We ran DFT-PBEsol on GaAl$_2$P$_2$N (Cm, No. 8) and found that its mean distance from the N site to its 4 nearest neighbours is 1.981 Å.